Calculated properties

CdAl$_{2}$HfO$_{6}$ in P$\bar{3}$m1, no. 164
functional: GW (G₀W₀@PBE)
calculated E$_{gap}$: 3.33 eV

ordered TiSi$_{0.625}$Ge$_{0.375}$ in P2/m, no. 10, +1% uniaxial strain along [001]
functional: PBEsol
calculated E$_{gap}$: 0.00 eV

rock salt KCl in Fm$\bar{3}$m, no. 225
functional: HSE06@PBE
calculated E$_{gap}$: 6.55 eV
lab value: band gap = 8.4 eV (rocksalt)

Ba$_{2}$SrPbHf$_{4}$O$_{12}$ in I4/mmm, no. 139, -2.4% uniaxial strain along [100]
functional: HSE06@PBE
calculated E$_{gap}$: 5.34 eV